* Cd2SiO4 (Fddd): revPBE+D3 energy of formation -1.8 eV/atom
* Ba4B11O20F (Cmc2_1): HSE06 energy of formation -2.8 eV/atom
* Bi3(TeO6)(BO3) (P6_3): B3LYP energy of formation -1.5 eV/atom
* orthorhombic perovskite NaOsO3: SCAN energy of formation -1.4 eV/atom